DFT results

GGA-PBEsol gives SiGeC3 [Cm] (remark: doubtful: the cell and its end members may not have kept one structure) a mixing enthalpy with respect to C2/m Si2C3 and C2/m Ge2C3 of 4.340 meV atom⁻¹.